DFT results

Compound; Space group; Case; Theory; Remark; Result; measured
trigonal Al₂ScLaO₆; #164; +0.5% uniaxial strain along [11-20]; r²SCAN; -; "a 3.449 Å; lattice parameter c 11.48 Å; theoretical density 4.674 g/cc; mean nearest-neighbor separation 1.929 Å; shortest Sc nearest-neighbour distance 2.180 Å; maximum first-shell Sc–neighbour separation r_max 2.189 Å"; -
BaCaPb4; Pnma; +4.5% biaxial strain in the (010) plane; r2SCAN+SOC; -; calculated band-gap energy 0.00 eV; -
tetragonal Pd₂Ni₂Ba₂Sb₃; #119; on the lattice of Ba2Pt2Pd2Sb3; MS2; -; near-Fermi-level density of states (DOS, window half-width ≈ 0.2 eV) 0.624 states/eV per atom; -
monoclinic NiRu₃W₂; #8; +2.4% biaxial strain in the (100) plane; r²SCAN; -; "maximum first-shell Ni–neighbour separation r_max 2.824 Å; (100) out-of-plane strain -2.070 %"; -
tetragonal Al₅Ir₂Ta; #139; -; TPSS; -; near-Fermi-level density of states (DOS, window half-width ≈ 0.2 eV) 0.150 states/eV per atom; -
trigonal Al₂TaHf₃C₂; #164; P-3m1 order with 17% unlike pairs; PET-OMAD-S (machine-learned potential); -; "G_Hill 94.20 GPa; modulus of elasticity (Hill average) 230.6 GPa; maximum phonon frequency at Γ (simulation cell) 631.1 1/cm; energy per atom referenced to the P3m1 atomic arrangement 0.462 meV atom⁻¹; isotropic Poisson ratio (VRH) 0.224; speed of sound (longitudinal, polycrystalline) 5.014 km/s"; -
monoclinic C₇H₃IN₄; #4; at 4.5 GPa; BEEF-vdW; -; calculated min. direct gap 2.140 eV; -
hexagonal PtCo₃; #187; -; BEEF-vdW; -; average volume per atom 12.6 A^3/atom; -
orthorhombic In₃HfTi₁₂; #44; at 6 GPa; PBEsol; -; average volume per atom 16.8 A^3/atom; -
zinc-blende lead monotelluride; -; -; HSE06; -; calculated band-gap energy 0.88 eV; PbTe (cubic, Fm-3m): band gap = 0.31 eV (298 K)
NiZnSi6N6; Fm-3m; -; r²SCAN; -; electron band mass 0.69 m_e; -
monoclinic Sn₃CaSr₂O₉; #6; -; rigid-ion Morse (force field); -; average volume per atom 13.0 A^3/atom; -
tetragonal RhMn₄Ta₅; #123; -; MACE-MPA-0 (machine-learned potential); -; average volume per atom 14.7 A^3/atom; -
orthorhombic Ga₄PtIrSr₂; #38; -; r²SCAN; -; average volume per atom 21.6 A^3/atom; -
tetragonal ZnCd₂Mg₃Te₆; #115; -; r²SCAN; -; ΔEf -0.80 eV atom⁻¹; -
tetragonal MoBaS₄; #88; +2.4% biaxial strain in the (001) plane; PBEsol; -; average volume per atom 27.9 A^3/atom; -
tetragonal CuCaAsF; #129; +0.5% uniaxial strain along [100]; r2SCAN+D3(BJ); -; average volume per atom 16.0 A^3/atom; -
triclinic C₁₆H₂₀S₂; #2; -; rVV10; doubtful: the cell isn't fully relaxed; ΔEf -0.15 eV atom⁻¹; -
tetragonal In₃N₂As; #119; -; LDA; -; bulk modulus B 100 GPa; -
trigonal Hf₄Mg₂CN; #164; -; r²SCAN; -; "theoretical density 9.284 g/cc; mean nearest-neighbor separation 2.482 Å; a 3.256 Å; lattice parameter c 15.36 Å; average distance from the Hf site to its 3 nearest neighbors 2.240 Å"; -
ZrNiGa; P-62m; -; r²SCAN; -; "theoretical density 7.824 g/cc; mean nearest-neighbor separation 2.571 Å; a 6.849 Å; lattice parameter c 3.442 Å; mean radius of the first coordination shell around the nickel site 2.613 Å"; -
monoclinic Al₂Ga₂NSb₃; #5; -; HSE06; -; calculated band-gap energy 0.56 eV; -
Bi2InO4F; C2/m; -1.6% biaxial strain in the (001) plane; r²SCAN; -; "maximum first-shell O–neighbour separation r_max 2.519 Å; (001) out-of-plane strain 1.241 %"; -
tetragonal Al₂CuMo; #123; +1.2% biaxial strain in the (100) plane; r²SCAN; -; "near-Fermi-level density of states (DOS, window half-width ≈ 0.2 eV) 0.648 states/eV per atom; ⟨vF⟩ 3.332 10⁵ m/s; strain energy Es 1.893 meV atom⁻¹; average in-plane stress (tensile positive) 1.877 GPa"; -
trigonal W₃TaSe₅Te₃; #156; -; TM; doubtful: it includes the strain energy of another functional's geometry; ΔEf -0.25 eV atom⁻¹; -
tetragonal IrCoV₂Si₂; #115; +1% uniaxial strain along [110]; B1WC; -; calculated min. direct gap 1.276 eV; -
Hf2ZrN2; R3m; at 2.5 GPa; r²SCAN; -; "a 3.207 Å; lattice parameter c 23.36 Å; theoretical density 11.41 g/cc; mean nearest-neighbor separation 2.262 Å; shortest Zr nearest-neighbour distance 2.321 Å; maximum first-shell Zr–neighbour separation r_max 2.321 Å"; -
cubic ZrFe₄Hf; #216; -; PBEsol; -; "near-Fermi-level density of states (DOS, window half-width ≈ 0.2 eV) 0.867 states/eV per atom; near-EF spin polarization -16.13 %; maximum spin magnetic moment on a single atom 1.698 Bohr magnetons; magnetocrystalline anisotropy energy (positive for an easy axis) 0.000 meV atom⁻¹; magnetocrystalline anisotropy constant K (K > 0 for an easy axis) 0.000 MJ/m³; orbital magnetic moment of the most magnetic element 0.049 Bohr magnetons"; -
stannite HgCu₂SiTe₄; -; at 4 GPa; r2SCAN0; -; calculated min. direct gap 1.797 eV; -
orthorhombic carbon bisulfide (CS₂); #60; at 1.5 GPa; optB88-vdW; -; calculated min. direct gap 2.374 eV; -
Ba2HfO4; I4/mmm; +1% biaxial strain in the (110) plane, other dimensions held; HSE06@PBE; -; calculated band-gap energy 4.99 eV; -
V2RhPd; P4/mmm; -; RPA@r2SCAN; -; ΔEf -0.34 eV atom⁻¹; -